Calculated properties

We ran HISS on an As vacancy close to the interface between Al2O3 and the As-terminated GaAs(001) surface (9.4 Å into the GaAs from interface 1, the upper As-terminated (001) face of GaAs against Al2O3, at a site bonded to 4 Ga) (remark: one site in one model; the defect moves or rebonds away from this site; not converged with the cell's size; the same calculation in HSE06 missed its lab check) and found that its transition level above valence band of GaAs (-1/-3) is 1.12 eV.